DFT results

Fe<sub>2</sub>SSe (No. 11), -3% [100] uniaxial strain, lateral dimensions fixed
functional: GGA-PBE
maximum atom-resolved spin moment: 2.576 μB
E<sub>strained</sub> − E<sub>unstrained</sub>: 5.654 meV per atom
uniaxial stress (tension positive): -3.893 GPa

Ba<sub>2</sub>BiTaS<sub>6</sub> (No. 225)
functional: GGA-PBE
hole effective mass (harmonic mean over directions): 0.632 m_e

HfPdTe<sub>4</sub> (No. 10)
functional: rev-vdW-DF2
DOS within ~0.2 eV of E<sub>F</sub>: 0.467 states/eV per atom

Sr2ZrSnO6 (Amm2)
functional: GGA-PBEsol
remark: doubtful
hole effective mass (harmonic mean over directions): 1.341 m_e

MnFe<sub>2</sub>PtNi<sub>12</sub> (No. 166)
functional: PET-OMat-S (machine-learned potential)
bulk elastic modulus: 183 GPa

InTe (No. 194), under uniaxial strain of +0.75% in the [11-20] direction
functional: PBE+D3(BJ)
E<sub>strained</sub> − E<sub>unstrained</sub>: 0.267 meV per atom
uniaxial stress (tension positive): 0.323 GPa

SnNCl (P3m1), -3% uniaxial strain along [1-100], other dimensions held
functional: LDA (VWN)
calculated direct gap E<sub>g</sub>,dir: 0.947 eV

LuSi<sub>2</sub>TaO<sub>8</sub> (No. 82), under biaxial strain of +2.4% in the (001) plane
functional: HSE06@PBE
calculated direct gap E<sub>g</sub>,dir: 5.293 eV

Ta4WN4Cl4 (P3m1)
functional: rev-vdW-DF2
a-axis length: 3.119 Å
unit-cell parameter c: 26.69 Å
density ρ: 8.165 g/cm3
mean distance to the closest neighbouring atom: 2.215 Å
min. Ta–1NN distance: 1.971 Å
first-shell Ta bond distance (max.): 2.033 Å

Cd3MnAs2I2 (P3m1)
functional: GGA-PBEsol
E<sub>form</sub>: -0.13 eV per atom

2H-SiGe
functional: optB88-vdW
arithmetic mean of the Voigt and Reuss shear moduli: 55.82 GPa
Hill-averaged Young's modulus: 132.9 GPa
energy relative to the Pmm2 phase: 20.82 meV per atom

Ba2BiSbO6 (Fm-3m), -1.2% biaxial strain in the (001) plane
functional: PET-OMat-S+D3(BJ) (machine-learned potential)
E<sub>strained</sub> − E<sub>unstrained</sub>: 4.222 meV per atom
mean in-plane normal stress in the tension-positive convention: -3.603 GPa

MnFePtNi<sub>9</sub> (No. 99), under biaxial strain of +1% in the (110) plane
functional: GGA-PBE
magnetic moment: 1.01 μB/atom

Hg<sub>2</sub>ZnS<sub>2</sub>Se (No. 119)
functional: PET-OMAD-S (machine-learned potential)
volume: 24.1 Å3/atom

Ti<sub>8</sub>Si<sub>5</sub>Ge<sub>3</sub> (No. 6), +2% (001) biaxial strain, out-of-plane dimension fixed
functional: SCAN
calculated energy band gap: 0.00 eV

In<sub>8</sub>P<sub>3</sub>As<sub>5</sub> (No. 38)
functional: PET-OMat-S (machine-learned potential)
lowest optical-branch frequency at the BZ center (negative for an imaginary mode): 46.00 cm⁻¹

VNbCP (R3m)
functional: PET-OMAD-S (machine-learned potential)
bulk elastic modulus: 212 GPa

MnS<sub>2</sub>, 2D sheet
functional: revPBE
remark: not the ground state
DOS within ~0.2 eV of E<sub>F</sub>: 0.383 states/eV per atom
DOS spin polarization near E<sub>F</sub>: -28.21 %
maximum atom-resolved spin moment: 2.455 μB

Pd<sub>4</sub>SiGe<sub>3</sub> (No. 107)
functional: MACE-MPA-0 (machine-learned potential)
volume: 15.5 Å3/atom

LaAgO<sub>2</sub> (No. 166), under uniaxial strain of +1% in the [0001] direction
functional: LDA
remark: without LO-TO splitting
highest-frequency Γ mode without LO–TO splitting: 596 cm⁻¹

lonsdaleite-type Sn
functional: GFN1-xTB (tight binding)
bulk elastic modulus: 58 GPa
measured: Sn (I41/amd): bulk modulus = 58 GPa (polycrystal, 293 K)

SnZrO<sub>3</sub> (No. 160), +1% (0001) biaxial strain, out-of-plane dimension fixed
functional: PBE+D3(BJ)-ATM
remark: without LO-TO splitting
highest-frequency Γ mode without LO–TO splitting: 548 cm⁻¹

SiO<sub>2</sub> (No. 180), -3% (0001) biaxial strain, out-of-plane dimension fixed
functional: HSE06@PBE
calculated energy band gap: 7.61 eV
measured: unstrained SiO2 (quartz, P3121): band gap = 9.0 eV (approximate)

TiSnPt2S8 (C2/m), +3.6% biaxial strain in the (001) plane, other dimensions held
functional: MACE-MPA-0 (machine-learned potential)
E<sub>strained</sub> − E<sub>unstrained</sub>: 15.34 meV per atom
mean in-plane normal stress in the tension-positive convention: 3.002 GPa

CrCoSeTe (No. 156)
functional: r²SCAN
calculated energy band gap: 0.00 eV

As<sub>2</sub>Se<sub>3</sub>, 2D sheet, +2.4% uniaxial strain along the shortest lattice vector, other dimensions fixed
functional: LDA
calculated energy band gap: 0.56 eV

InGaN<sub>2</sub> (No. 156), ordered P3m1 structure with 12% unlike-atom pairs
functional: PET-OMat-S (machine-learned potential)
E<sub>form</sub>: -0.17 eV per atom

HfTa<sub>2</sub>NbC<sub>4</sub> (No. 10), +4.5% shear, axes [010] and [001]
functional: GGA-PBEsol
remark: doubtful: a label or description may not fit the structure that was computed
DOS within ~0.2 eV of E<sub>F</sub>: 0.311 states/eV per atom
E<sub>strained</sub> − E<sub>unstrained</sub>: 15.88 meV per atom
τ: 9.966 GPa

Fe<sub>6</sub>SnPb<sub>2</sub>Si<sub>3</sub> (No. 156), at the lattice parameters of Fe<sub>6</sub>SnGe<sub>2</sub>Si<sub>3</sub>
functional: GGA-PBEsol
DOS within ~0.4 eV of E<sub>F</sub>: 0.881 states/eV per atom
DOS spin polarization near E<sub>F</sub>: -60.89 %
maximum atom-resolved spin moment: 1.096 μB

Ca<sub>4</sub>PSbO (No. 107), under biaxial strain of +1.6% in the (001) plane
functional: LDA
calculated energy band gap: 1.07 eV

TlAs (Pm-3m)
functional: r²SCAN
E<sub>form</sub>: 0.36 eV per atom

V<sub>3</sub>NbC<sub>4</sub> (No. 123)
functional: MACE-MPA-0 (machine-learned potential)
lowest optical-branch frequency at the BZ center (negative for an imaginary mode): 138.4 cm⁻¹